{"formula": "SrAs2O4", "sg": "C2/m", "xc": "r²SCAN + spin-orbit coupling", "r2SCAN gap with the coupling [eV]": 4.09}